Relaxed structures from a DFT study of interstitial N near the interface of amorphous Al2O3 on amorphous InGa3Zn2O8

They can include metastable forms and reference structures, such as a clean host or a free molecule. Learned potentials proposed many of the starting structures, and made any amorphous part.

A periodic cell (Al52Ga30In10NO158Zn20, net moment 1 μB), relaxed in r2SCAN:
271
Lattice="11 0 0 0 11 0 0 0 25.3497" pbc="T T T"
Ga 8.339 3.64 0.005
O 7.888 9.351 0.198
O 0.304 9.914 0.286
In 2.647 3.986 0.374
O 8.969 5.439 0.625
Zn 7.469 0.253 0.695
Zn 3.615 0.736 0.661
O 5.643 7.266 0.768
Ga 9.595 9.104 0.937
Ga 3.567 7.332 1.002
Ga 5.867 5.314 1.123
O 5.851 3.234 1.191
O 3.857 5.47 1.152
O 1.583 7.75 1.197
In 0.062 6.256 1.27
N 7.921 5.674 1.461
Zn 10.976 2.916 1.618
O 9.015 2.978 1.585
O 0.33 1.024 1.724
O 2.964 2.361 1.654
O 3.295 10.194 1.745
Zn 1.465 9.724 1.894
O 8.946 10.55 2.144
O 6.242 0.395 2.204
O 9.858 7.769 2.339
O 0.581 4.545 2.418
Ga 6.027 2.152 2.623
O 3.908 7.892 2.808
O 5.878 5.605 3.026
Ga 10.257 0.427 3.115
Zn 8.31 6.569 3.158
Zn 8.649 3.78 3.257
Ga 2.774 2.063 3.435
O 7.214 8.098 3.389
Ga 5.563 7.377 3.479
Ga 3.796 9.918 3.478
O 0.35 9.873 3.565
In 7.219 10.117 3.558
O 7.286 2.512 3.918
O 4.614 2.568 3.864
Zn 4.633 4.589 3.943
O 0.942 6.771 3.902
Ga 10.717 8.131 3.974
O 2.795 0.408 4.132
Ga 1.185 4.861 4.134
O 9.991 1.881 4.265
Zn 2.781 7.187 4.372
O 8.758 5.225 4.464
O 5.332 9.837 4.467
O 1.708 2.994 4.567
O 3.021 5.245 4.755
O 8.631 10.737 4.968
O 2.849 8.992 5.067
Zn 1.514 10.441 5.124
Ga 8.291 1.58 5.203
O 4.97 7.298 5.258
Ga 5.417 2.473 5.586
O 9.983 8.025 5.624
O 5.859 4.264 5.688
Zn 10.699 2.893 5.853
O 0.474 4.707 5.885
O 6.603 1.168 6.072
Ga 4.479 8.927 6.052
In 7.768 4.954 6.34
Zn 4.766 5.856 6.433
O 8.75 2.861 6.529
In 2.395 3.888 6.57
Zn 10.693 6.358 6.604
In 9.103 9.609 6.711
O 0.471 10.327 6.68
O 3.984 2.442 6.76
O 4.479 10.502 7.071
O 7.065 9.21 7.235
O 1.324 7.08 7.436
Ga 6.274 10.848 7.361
O 0.939 2.435 7.451
O 9.167 5.785 7.553
O 6.27 6.072 7.662
Ga 0.826 8.765 7.738
Zn 1.51 0.562 7.79
O 3.611 5.107 7.79
O 4.147 8.11 7.881
O 8.866 0.269 8.117
Ga 4.436 1.943 8.47
In 8.041 2.215 8.508
O 10.097 8.832 8.467
O 6.122 1.187 8.693
Zn 2.848 6.731 8.712
In 6.158 7.867 8.8
O 1.957 9.653 8.837
Ga 3.83 9.833 8.785
Ga 5.425 4.863 8.945
O 3.144 0.788 8.97
O 7.119 4.026 8.977
Ga 0.359 2.744 9.215
Zn 8.777 5.13 9.302
O 9.644 3.244 9.554
O 4.518 3.318 9.684
O 5.481 9.725 9.69
O 0.221 0.91 9.772
O 1.609 3.959 9.824
Ga 9.581 10.944 9.82
Ga 9.494 7.911 9.922
O 4.866 6.318 9.989
O 7.763 7.355 10.002
Zn 1.869 0.081 10.398
O 10.027 6.24 10.445
Zn 6.316 0.251 10.572
O 8.202 1.023 10.588
O 2.049 6.952 10.586
Ga 3.082 3.355 10.826
O 9.81 9.479 10.996
In 0.739 5.398 11.196
O 3.001 9.798 11.247
O 2.467 1.759 11.531
In 9.18 2.591 11.692
Zn 7.896 6.311 11.741
Ga 4.488 6.354 11.789
Ga 2.21 8.289 11.871
O 3.538 4.683 12.045
O 5.324 1.027 12.055
O 0.013 3.535 12.068
O 8.2 4.441 12.126
O 6.125 6.872 12.441
Zn 3.688 0.153 12.485
O 10.305 1.039 12.816
Ga 1.08 1.53 12.786
Ga 9.884 9.11 12.85
O 3.523 7.486 12.95
O 8.547 7.826 12.98
O 0.663 8.338 12.992
O 0.692 5.649 13.3
Ga 6.205 1.85 13.402
O 1.987 0.022 13.466
Ga 6.786 8.23 13.543
O 8.049 2.1 13.623
O 6.003 3.661 13.673
Al 0.178 4.062 13.838
Zn 4.122 4.108 13.756
Al 7.844 4.079 13.821
O 6.607 10.026 13.767
O 1.39 2.779 14.037
Al 0.749 7.074 14.274
O 9.745 10.012 14.447
Ga 9.471 0.927 14.582
O 9.56 4.016 14.581
O 7.529 5.592 14.787
Al 3.79 7.503 14.795
O 4.239 5.699 14.987
O 5.55 1.345 15.111
O 5.808 7.606 15.088
O 3.436 9.301 15.075
Al 2.059 10.457 15.114
O 2.143 6.823 15.264
O 10.384 7.273 15.333
Al 6.516 10.83 15.305
O 3.34 3.425 15.502
Al 5.909 5.78 15.613
Al 8.822 6.48 15.708
Al 1.534 2.502 15.807
Al 2.579 5.136 15.836
O 8.107 0.36 15.906
O 10.592 1.898 15.876
O 0.873 4.293 15.868
O 2.35 0.938 16.018
Al 10.004 8.983 15.953
O 0.743 9.636 16.02
Al 4.848 2.69 16.149
O 8.318 8.2 16.075
Al 9.881 3.561 16.368
O 5.876 4.118 16.473
O 5.803 9.792 16.513
Al 6.651 8.2 16.73
Al 4.137 9.35 16.724
O 8.181 2.864 16.936
O 9.075 5.179 16.919
O 4.138 7.637 17.005
O 6.765 6.358 17.171
Al 7.405 4.417 17.344
Al 8.068 1.204 17.466
O 4.408 1.926 17.636
O 2.686 5.298 17.582
O 2.981 10.185 17.631
O 1.656 2.56 17.749
Al 1.234 9.611 17.752
Al 2.785 1.01 17.89
Al 2.969 6.968 18.133
O 10.291 9.107 18.083
O 10.432 3.465 18.184
O 1.507 7.948 18.229
O 6.646 0.601 18.32
Al 1.312 4.333 18.314
O 9.473 0.812 18.47
Al 0.036 1.797 18.513
O 6.975 8.528 18.453
O 1.008 0.206 18.558
O 0.24 5.721 18.581
Al 7.37 6.827 18.921
Al 9.588 5.044 18.953
Al 10.87 7.423 18.962
O 7.639 4.748 19.071
O 9.113 6.849 19.095
Al 5.233 1.527 19.177
Al 9.569 10.24 19.326
Al 6.492 10.039 19.375
O 3.5 0.916 19.645
O 4.833 9.327 19.616
O 3.575 6.787 19.759
O 2.023 4.234 20.03
O 6.065 6.41 20.048
O 6.062 2.876 20.093
O 0.582 1.889 20.231
O 8.079 10.079 20.218
Al 1.108 0.137 20.455
Al 6.256 4.67 20.472
O 5.798 0.418 20.596
Al 5.022 7.808 20.605
O 2.221 9.724 20.572
O 9.92 4.673 20.688
O 0.307 7.47 20.684
O 10.564 10.297 20.749
Al 3.904 10.45 20.66
Al 3.067 5.481 20.802
Al 1.45 3.019 21.203
Al 6.662 1.762 21.43
O 4.496 4.58 21.361
Al 1.858 8.134 21.524
Al 0.19 5.798 21.572
O 6.387 8.541 21.557
O 8.345 2.258 21.876
O 1.954 6.253 21.92
O 3.724 8.2 21.864
Al 7.736 9.523 21.875
Al 8.937 4.071 22.047
O 7.312 4.846 21.957
O 2.819 2.388 22.176
O 1.124 0.377 22.252
O 0.653 4.011 22.38
O 4.032 10.908 22.481
Al 4.245 3.334 22.593
Al 10.751 10.14 22.57
O 9.225 9.006 22.705
O 7.225 0.058 22.828
O 5.724 2.384 22.799
O 9.996 6 22.861
Al 2.592 0.799 23.023
O 0.954 8.815 23.041
Al 8.573 1.298 23.395
Al 6.685 5.711 23.394
O 5.136 6.396 23.426
Al 4.329 7.908 23.465
Al 5.493 10.819 23.521
Al 9.373 7.437 23.574
O 10.064 0.431 23.833
O 9.39 3.602 23.776
Al 0.127 3.994 24.025
O 7.683 7.066 24.021
O 5.505 9.146 24.11
O 4.103 3.434 24.346
O 6.721 4.391 24.623
O 3.019 8.017 24.643
O 2.18 0.562 24.685
Al 5.767 2.655 24.727
O 7.649 1.848 24.834
Al 1.192 8.41 24.791
O 5.236 0.882 24.918
O 0.555 2.602 25.038
O 0.998 5.154 25.044
O 10.379 7.72 25.023
Al 6.682 8.175 25.028
Al 0.462 0.767 25.203

A periodic cell (Al52Ga30In10NO158Zn20, net moment 1 μB), relaxed in r2SCAN:
271
Lattice="11 0 0 0 11 0 0 0 25.3497" pbc="T T T"
Ga 8.359 3.679 0.032
O 7.868 9.364 0.209
O 0.298 9.938 0.285
In 2.567 3.955 0.396
Zn 7.465 0.276 0.669
Zn 3.619 0.725 0.659
N 9.057 5.375 0.73
O 5.621 7.229 0.746
Ga 9.582 9.109 0.936
Ga 5.729 5.285 1.048
Ga 3.505 7.333 0.987
O 3.784 5.471 1.129
O 5.839 3.236 1.204
O 1.549 7.753 1.19
In 0.051 6.23 1.258
O 7.977 5.793 1.425
O 8.984 2.909 1.626
Zn 10.938 2.925 1.649
O 0.346 1.036 1.736
O 2.997 2.338 1.659
O 3.3 10.171 1.728
Zn 1.46 9.747 1.884
O 8.951 10.565 2.14
O 6.239 0.393 2.184
O 0.772 4.501 2.354
O 9.846 7.794 2.357
Ga 6.015 2.139 2.625
O 3.897 7.873 2.786
O 5.897 5.563 2.937
Ga 10.265 0.427 3.114
Zn 8.352 6.624 3.2
Zn 8.623 3.73 3.281
O 7.185 8.104 3.262
Ga 2.784 2.048 3.435
Ga 5.563 7.335 3.394
Ga 3.809 9.906 3.461
In 7.227 10.114 3.529
O 0.366 9.88 3.571
O 4.618 2.557 3.873
Zn 4.676 4.579 3.939
O 0.945 6.751 3.882
O 7.259 2.472 3.951
Ga 10.745 8.135 3.965
O 2.807 0.388 4.121
Ga 1.234 4.839 4.109
O 9.99 1.872 4.275
O 8.728 5.217 4.419
Zn 2.785 7.175 4.355
O 5.348 9.854 4.45
O 1.731 2.973 4.583
O 3.055 5.239 4.744
O 8.628 10.714 4.966
O 2.877 8.971 5.054
Zn 1.543 10.424 5.131
Ga 8.301 1.554 5.224
O 5.033 7.286 5.205
Ga 5.448 2.463 5.581
O 9.984 8.008 5.606
O 5.87 4.267 5.667
Zn 10.707 2.898 5.851
O 0.49 4.706 5.852
Ga 4.527 8.915 6.015
O 6.629 1.172 6.124
In 7.768 4.949 6.334
Zn 4.768 5.876 6.413
O 8.761 2.862 6.526
In 2.412 3.874 6.56
Zn 10.709 6.347 6.586
In 9.105 9.586 6.707
O 0.488 10.311 6.681
O 4.011 2.441 6.756
O 4.497 10.487 7.05
O 7.068 9.191 7.23
O 0.942 2.441 7.449
O 1.333 7.067 7.43
Ga 6.286 10.832 7.388
O 9.179 5.771 7.532
O 6.272 6.066 7.649
Ga 0.836 8.75 7.744
Zn 1.494 0.562 7.791
O 3.624 5.104 7.773
O 4.162 8.09 7.843
O 8.856 0.254 8.114
Ga 4.436 1.933 8.467
In 8.035 2.207 8.501
O 10.102 8.813 8.457
O 6.117 1.175 8.716
Zn 2.857 6.723 8.707
Ga 3.833 9.816 8.745
In 6.158 7.853 8.795
O 3.138 0.772 8.945
Ga 5.416 4.855 8.927
O 1.971 9.618 8.853
O 7.114 4.022 8.956
Ga 0.356 2.744 9.214
Zn 8.777 5.128 9.288
O 9.639 3.237 9.55
O 4.51 3.312 9.677
O 5.477 9.716 9.67
O 0.227 0.899 9.75
O 1.606 3.958 9.823
Ga 9.577 10.947 9.822
Ga 9.496 7.905 9.918
O 4.859 6.311 9.978
O 7.768 7.338 9.99
Zn 1.882 0.072 10.391
O 10.033 6.233 10.429
Zn 6.301 0.244 10.579
O 8.198 1.021 10.587
O 2.058 6.946 10.589
Ga 3.078 3.351 10.824
O 9.804 9.476 10.989
In 0.739 5.396 11.198
O 2.999 9.799 11.266
O 2.457 1.755 11.522
In 9.17 2.594 11.691
Zn 7.881 6.312 11.738
Ga 4.473 6.357 11.78
Ga 2.203 8.289 11.873
O 3.531 4.681 12.042
O 5.313 1.025 12.06
O 0.004 3.536 12.069
O 8.188 4.445 12.124
O 6.111 6.883 12.429
Zn 3.677 0.152 12.502
O 10.294 1.038 12.81
Ga 1.069 1.533 12.781
Ga 9.874 9.113 12.846
O 3.513 7.482 12.953
O 8.533 7.831 12.973
O 0.651 8.339 12.987
O 0.682 5.651 13.298
Ga 6.194 1.854 13.404
O 1.972 0.028 13.472
Ga 6.772 8.233 13.542
O 8.039 2.104 13.622
O 5.992 3.665 13.67
Al 0.17 4.066 13.844
Zn 4.111 4.114 13.758
Al 7.832 4.086 13.82
O 6.595 10.03 13.767
O 1.383 2.781 14.032
Al 0.736 7.077 14.272
O 9.732 10.015 14.444
Ga 9.459 0.93 14.58
O 9.546 4.024 14.581
O 7.514 5.599 14.786
Al 3.778 7.508 14.797
O 4.226 5.704 14.989
O 5.537 1.349 15.113
O 5.796 7.61 15.087
O 3.424 9.308 15.075
Al 2.045 10.463 15.118
O 2.13 6.83 15.264
O 10.37 7.278 15.33
Al 6.504 10.834 15.306
O 3.328 3.43 15.503
Al 5.896 5.785 15.616
Al 8.809 6.484 15.709
Al 1.522 2.509 15.804
Al 2.566 5.143 15.835
O 8.094 0.365 15.908
O 10.577 1.905 15.87
O 0.861 4.301 15.854
O 2.336 0.945 16.021
Al 9.99 8.988 15.952
O 0.728 9.641 16.023
O 8.305 8.203 16.078
Al 4.833 2.693 16.153
Al 9.862 3.564 16.367
O 5.861 4.122 16.474
O 5.791 9.797 16.514
Al 6.638 8.204 16.734
Al 4.124 9.357 16.726
O 8.165 2.869 16.938
O 9.056 5.183 16.922
O 4.123 7.644 17.002
O 6.746 6.362 17.176
Al 7.386 4.42 17.351
Al 8.052 1.209 17.47
O 4.391 1.932 17.641
O 2.67 5.307 17.58
O 2.965 10.191 17.63
O 1.641 2.571 17.746
Al 1.218 9.617 17.757
Al 2.768 1.017 17.893
Al 2.956 6.976 18.135
O 10.28 9.116 18.091
O 10.418 3.474 18.182
O 1.494 7.956 18.238
O 6.628 0.61 18.325
Al 1.302 4.342 18.319
O 9.462 0.822 18.467
Al 0.023 1.807 18.513
O 6.958 8.533 18.458
O 0.995 0.216 18.557
O 0.227 5.73 18.582
Al 9.574 5.056 18.945
Al 7.353 6.832 18.927
Al 10.854 7.432 18.967
O 7.619 4.755 19.078
O 9.097 6.857 19.087
Al 5.214 1.538 19.186
Al 9.557 10.255 19.33
Al 6.475 10.045 19.38
O 4.814 9.334 19.613
O 3.476 0.925 19.651
O 3.571 6.793 19.758
O 2.019 4.243 20.028
O 6.035 2.882 20.109
O 6.061 6.424 20.073
O 0.575 1.904 20.228
O 8.065 10.099 20.216
Al 1.1 0.151 20.456
Al 6.233 4.676 20.491
O 5.77 0.423 20.599
Al 5.011 7.823 20.613
O 2.205 9.734 20.574
O 9.898 4.697 20.683
O 0.278 7.48 20.693
Al 3.891 10.458 20.665
Al 3.054 5.495 20.805
O 10.551 10.32 20.753
Al 1.449 3.026 21.202
O 4.479 4.597 21.376
Al 6.639 1.755 21.451
Al 1.836 8.149 21.527
Al 0.172 5.804 21.576
O 6.368 8.584 21.562
O 8.328 2.274 21.828
O 1.935 6.268 21.915
O 3.707 8.216 21.866
Al 7.722 9.566 21.881
Al 8.913 4.068 22.02
O 7.292 4.85 21.983
O 2.815 2.409 22.187
O 1.117 0.397 22.253
O 0.634 4.018 22.365
O 4.023 10.92 22.49
Al 4.231 3.364 22.622
Al 10.733 10.168 22.575
O 9.208 9.029 22.703
O 7.21 0.111 22.821
O 5.722 2.43 22.817
O 9.984 5.985 22.887
Al 2.586 0.817 23.026
O 0.933 8.835 23.037
Al 8.607 1.419 23.401
Al 6.671 5.737 23.405
O 5.12 6.415 23.413
Al 4.312 7.926 23.468
Al 5.491 10.82 23.523
Al 9.364 7.453 23.565
O 9.368 3.518 23.735
O 10.056 0.471 23.838
Al 0.098 4.019 24.008
O 7.681 7.079 24.027
O 5.497 9.151 24.124
O 4.086 3.445 24.378
O 2.993 8.038 24.637
O 2.172 0.598 24.689
Al 5.754 2.657 24.742
O 6.681 4.474 24.705
O 7.626 1.905 24.837
Al 1.16 8.425 24.787
O 5.237 0.883 24.918
O 0.998 5.179 24.991
O 10.355 7.761 25.011
Al 6.674 8.175 25.044
O 0.532 2.636 25.055
Al 0.455 0.792 25.21

A periodic cell (Al52Ga30In10NO158Zn20, net moment 1 μB), relaxed in r2SCAN:
271
Lattice="11 0 0 0 11 0 0 0 25.3497" pbc="T T T"
Ga 8.211 3.658 0.062
O 7.861 9.367 0.217
O 0.284 9.921 0.272
In 2.526 3.946 0.452
Zn 7.44 0.271 0.685
Zn 3.61 0.71 0.658
O 5.64 7.211 0.724
O 8.13 5.44 0.833
Ga 5.703 5.265 0.983
Ga 3.506 7.334 0.964
Ga 9.582 9.133 0.951
O 3.785 5.469 1.109
O 5.887 3.216 1.176
O 1.565 7.764 1.195
In 0.098 6.246 1.385
O 9.01 3.004 1.604
O 0.354 1.027 1.727
O 3.041 2.316 1.67
Zn 10.931 2.923 1.663
O 3.306 10.15 1.723
N 9.034 5.627 1.808
Zn 1.457 9.765 1.875
O 8.951 10.628 2.133
O 6.231 0.39 2.209
O 0.938 4.429 2.334
O 9.918 7.971 2.409
Ga 6.062 2.148 2.627
O 3.947 7.849 2.752
O 6.004 5.531 2.862
Ga 10.289 0.436 3.132
O 7.237 8.092 3.195
Zn 8.608 3.903 3.263
Ga 5.622 7.306 3.329
Ga 2.85 2.048 3.448
Zn 8.442 6.668 3.387
Ga 3.859 9.897 3.44
In 7.272 10.105 3.524
O 0.441 9.943 3.609
O 0.946 6.722 3.808
O 7.338 2.531 3.9
O 4.673 2.586 3.869
Zn 4.777 4.609 3.944
Ga 10.833 8.194 3.995
O 2.922 0.393 4.146
Ga 1.313 4.799 4.105
O 10.05 1.885 4.284
Zn 2.807 7.156 4.28
O 5.396 9.811 4.432
O 1.804 2.952 4.621
O 8.736 5.233 4.626
O 3.114 5.247 4.714
O 2.911 8.939 5.011
O 8.668 10.731 4.958
Ga 8.336 1.592 5.18
O 5.106 7.253 5.154
Zn 1.639 10.457 5.153
Ga 5.447 2.475 5.594
O 10.045 8.022 5.619
O 5.882 4.266 5.691
O 0.54 4.709 5.838
Zn 10.714 2.92 5.869
Ga 4.562 8.87 5.976
O 6.644 1.171 6.052
Zn 4.779 5.889 6.403
O 8.788 2.834 6.547
In 7.772 4.926 6.476
In 2.437 3.863 6.578
Zn 10.717 6.327 6.588
In 9.149 9.608 6.709
O 0.556 10.307 6.684
O 4.024 2.423 6.774
O 4.507 10.462 7.003
O 7.105 9.208 7.221
Ga 6.291 10.836 7.308
O 1.359 7.05 7.428
O 0.955 2.454 7.471
O 9.234 5.781 7.62
O 6.276 6.09 7.656
Ga 0.873 8.737 7.742
Zn 1.508 0.576 7.799
O 3.654 5.098 7.774
O 4.194 8.071 7.802
O 8.926 0.25 8.121
Ga 4.463 1.922 8.482
In 8.065 2.174 8.503
O 10.14 8.81 8.456
O 6.143 1.146 8.677
Zn 2.878 6.723 8.709
Ga 3.855 9.803 8.7
In 6.184 7.868 8.795
O 3.162 0.753 8.933
O 7.135 4.017 8.851
Ga 5.42 4.858 8.913
O 2.009 9.578 8.875
Ga 0.377 2.742 9.238
Zn 8.826 5.098 9.348
O 9.651 3.219 9.573
O 4.545 3.304 9.688
O 5.465 9.7 9.672
O 0.26 0.894 9.766
O 1.628 3.963 9.831
Ga 9.61 10.938 9.836
Ga 9.52 7.895 9.905
O 4.867 6.309 9.974
O 7.784 7.359 9.999
Zn 1.916 0.053 10.389
O 10.04 6.241 10.493
Zn 6.31 0.223 10.564
O 8.208 1.008 10.581
O 2.079 6.946 10.598
Ga 3.102 3.351 10.828
O 9.826 9.466 10.991
In 0.768 5.399 11.214
O 3.01 9.797 11.301
O 2.474 1.757 11.521
In 9.178 2.584 11.703
Zn 7.9 6.329 11.744
Ga 4.477 6.363 11.777
Ga 2.209 8.289 11.885
O 5.325 1.025 12.043
O 3.538 4.685 12.043
O 0.013 3.538 12.071
O 8.184 4.443 12.104
O 6.117 6.891 12.422
Zn 3.691 0.156 12.515
O 10.303 1.041 12.811
Ga 1.079 1.542 12.776
Ga 9.88 9.109 12.848
O 3.516 7.476 12.961
O 8.533 7.837 12.987
O 0.656 8.339 12.999
O 0.693 5.652 13.312
Ga 6.194 1.859 13.392
O 1.979 0.044 13.479
Ga 6.767 8.242 13.538
O 8.039 2.106 13.615
O 5.992 3.671 13.658
Al 0.173 4.067 13.848
Zn 4.11 4.121 13.763
Al 7.83 4.094 13.807
O 6.586 10.038 13.761
O 1.384 2.783 14.037
Al 0.736 7.079 14.285
O 9.73 10.021 14.441
Ga 9.461 0.933 14.579
O 9.543 4.024 14.572
O 7.512 5.608 14.773
Al 3.775 7.513 14.802
O 4.222 5.708 14.995
O 5.532 1.359 15.103
O 5.787 7.618 15.082
O 3.414 9.312 15.081
Al 2.042 10.474 15.122
O 2.129 6.835 15.279
O 10.365 7.287 15.337
Al 6.498 10.842 15.3
O 3.325 3.436 15.507
Al 5.895 5.792 15.607
Al 8.799 6.497 15.706
Al 1.52 2.514 15.81
Al 2.563 5.146 15.844
O 8.089 0.371 15.902
O 10.573 1.909 15.872
O 0.856 4.304 15.857
O 2.337 0.953 16.03
Al 9.985 8.999 15.953
O 0.722 9.658 16.025
O 8.296 8.217 16.074
Al 4.831 2.699 16.153
Al 9.856 3.571 16.363
O 5.861 4.128 16.463
O 5.78 9.808 16.506
Al 6.628 8.216 16.727
Al 4.115 9.364 16.73
O 8.16 2.874 16.936
O 9.048 5.189 16.91
O 4.123 7.652 17.014
O 6.743 6.374 17.161
Al 7.382 4.427 17.343
Al 8.046 1.213 17.464
O 4.393 1.946 17.645
O 2.662 5.307 17.592
O 2.962 10.202 17.64
O 1.636 2.579 17.755
Al 1.215 9.633 17.758
Al 2.768 1.03 17.901
Al 2.945 6.981 18.135
O 10.27 9.127 18.082
O 10.41 3.481 18.177
O 1.485 7.965 18.219
O 6.622 0.616 18.317
Al 1.281 4.349 18.322
O 9.449 0.825 18.47
Al 0.01 1.814 18.514
O 6.94 8.545 18.451
O 0.986 0.228 18.563
O 0.209 5.743 18.559
Al 9.559 5.066 18.941
Al 7.34 6.843 18.915
Al 10.843 7.443 18.941
O 7.608 4.779 19.064
O 9.085 6.873 19.076
Al 5.218 1.548 19.191
Al 9.543 10.254 19.328
Al 6.466 10.063 19.378
O 4.808 9.357 19.624
O 3.487 0.934 19.653
O 3.541 6.804 19.768
O 6.035 6.437 20.05
O 6.045 2.912 20.093
O 1.958 4.264 20.053
O 0.542 1.909 20.236
O 8.054 10.081 20.217
Al 1.068 0.162 20.463
Al 6.23 4.698 20.477
O 5.805 0.459 20.609
Al 4.989 7.832 20.61
O 2.177 9.748 20.564
O 9.891 4.701 20.667
O 0.279 7.497 20.662
Al 3.859 10.461 20.665
Al 3.026 5.5 20.812
O 10.527 10.322 20.757
Al 1.37 3.051 21.227
Al 6.643 1.826 21.446
O 4.452 4.593 21.368
Al 0.144 5.835 21.543
Al 1.814 8.158 21.519
O 6.342 8.573 21.574
O 8.321 2.329 21.946
O 1.903 6.269 21.925
O 3.676 8.246 21.853
Al 7.704 9.544 21.875
O 7.277 4.883 21.963
Al 8.947 4.202 22.112
O 2.752 2.428 22.184
O 1.093 0.39 22.261
O 0.533 4.017 22.405
O 3.998 10.936 22.477
Al 4.179 3.369 22.62
Al 10.717 10.162 22.58
O 9.189 9.04 22.715
O 7.201 0.071 22.843
O 5.663 2.414 22.804
O 9.891 6.043 22.779
Al 2.559 0.832 23.027
O 0.901 8.818 23.037
Al 8.528 1.3 23.407
Al 6.614 5.753 23.371
O 5.063 6.428 23.372
Al 4.284 7.946 23.452
Al 5.465 10.823 23.508
Al 9.328 7.465 23.573
O 10.035 0.464 23.847
O 9.319 3.769 23.89
O 7.634 7.092 23.992
Al 0.079 4.025 24.078
O 5.468 9.159 24.125
O 4.008 3.407 24.381
O 6.539 4.442 24.611
O 2.97 8.033 24.623
O 2.16 0.581 24.689
Al 5.687 2.649 24.716
O 7.61 1.883 24.834
Al 1.129 8.393 24.789
O 5.222 0.872 24.912
O 0.951 5.207 25.045
O 10.32 7.708 25.037
Al 6.663 8.19 25.03
O 0.543 2.626 25.06
Al 0.446 0.784 25.211
